{"compound": "the reactant complex of the gas-phase silylation CuI + SiH4 → Cu(SiH3) + HI", "system": "singlet", "method": "PW6B95-D3(BJ)//ωB97X-D3(BJ)", "remark": "not checked against measurements", "H − H(separated reactants) at 298 K [kJ/mol]": -74.5}
{"compound": "bare Co(0001)", "system": "ordered monolayer of the phosphonic acid C8H19O3P (R-PO(OH)2 → RPO3H* + ½ H2, R = octyl), 3.81 molecules per nm², 1 per cell", "method": "r2SCAN+rVV10 on rev-vdW-DF2 geometries", "remark": "not checked against measurements", "monolayer formation energy per molecule from the uncoated substrate and the vapor (negative values favorable) [eV]": -2.47, "work function of the surface without the monolayer [eV]": 5.12}
{"compound": "a-SiC:H (42 at.% H, Si₄₀C₄₄H₆₀)", "system": "one NH3 molecule, bottleneck of one cell, centre to nearest atom in the undisturbed glass: 1.47 Å, closest contact: H–H 1.58 Å, transition state", "method": "r2SCAN+rVV10", "remark": "the glass is a bond-switching model; a lower path may be missing", "7th largest harmonic wavenumber of the guest species with the host immobilized [cm^-1]": 520, "8th largest harmonic wavenumber of the guest species with the host immobilized [cm^-1]": 450, "9th largest harmonic wavenumber of the guest species with the host immobilized [cm^-1]": 380, "10th largest harmonic wavenumber of the guest species with the host immobilized [cm^-1]": 330, "11th largest harmonic wavenumber of the guest species with the host immobilized [cm^-1]": 200}
{"compound": "OH-terminated amorphous HfO₂ (6.7 OH nm⁻²)", "system": "reaction SiMe3(NEt2) → SiMe3* + NEt2* (SiMe3(NEt2) = (diethylamino)trimethylsilane), 1.19 nm² supercell", "method": "optB88-vdW//r2SCAN+rVV10", "remark": "r2SCAN+rVV10 missed its lab check on barriers; one patch of a glass that a learned potential made", "reaction barrier from the adsorbed state [eV]": 1.66, "energy of the transition state with respect to the separated reactants [eV]": 0.47}
{"compound": "the reaction Rh(cyclo[CCHCHCHCH])* → Rh* + cyclo[CCHCHCHCH]* on Rh(111)", "method": "harmonic transition-state theory on rev-vdW-DF2", "remark": "this method missed its lab check on barriers", "log10 of the forward rate coefficient in s⁻¹ at 200 °C": 3.1, "log10 of the forward rate coefficient in s⁻¹ at 300 °C": 4.8, "log10 of the forward rate coefficient in s⁻¹ at 400 °C": 6.0, "log10 k_b (s⁻¹ per site, unit coverages) at 300 °C": 11.6}
{"compound": "single Zr atom on suspended monolayer h-BN with a six-atom nanopore (one ring missing), 6 rim atoms each saturated by one H", "system": "adsorbed state, relaxed", "method": "r2SCAN+rVV10", "net Bader charge of Zr [e]": 1.08, "m_Hirshfeld(Zr) [μ_B]": 1.41, "total spin moment of the cell [μ_B]": 2, "shortest Zr-H distance [Å]": 1.92, "shortest Zr-B distance [Å]": 2.31}
{"compound": "LuNi4P2", "space_group": "P42/mnm", "system": "r2SCAN structure", "method": "r2SCAN + SOC + Boltzmann transport with a constant mean free path", "remark": "not checked against measurements", "relative resistivity change in a transverse magnetic field (orbital effect, averaged over three axes, B times mean free path of 100 T nm) [%]": 3.8, "relative resistivity change in a transverse magnetic field (orbital effect, averaged over three axes, B times mean free path of 1000 T nm) [%]": 80, "longitudinal orbital MR (three-axis average, field × mean free path = 100 T nm) [%]": 1.3, "longitudinal orbital MR (three-axis average, field × mean free path = 1000 T nm) [%]": 18}
{"compound": "amorphous phase of In-Ga-Zn-O with 1:3:2 cation stoichiometry", "system": "O atom (neighbours Ga at 1.86 Å (which has 4 O), Zn at 1.94 Å (4 O), Zn at 1.94 Å (4 O), In at 2.40 Å (4 O); 3.03 Å from the defect) at an O vacancy (charge +1; the missing O was bonded to 2 In and 1 Ga; nearest metals In at 1.6 Å, In at 2.3 Å, Ga at 2.8 Å, Zn at 3.3 Å and Ga at 3.4 Å)", "method": "LAK on r2SCAN geometries", "remark": "a learned potential made the glass; this form is never the stable one in HSE06", "integrated s spin density within the atom's PAW sphere [electrons]": 0.005, "α minus β p-electron population in the atom's PAW sphere [electrons]": 0.051}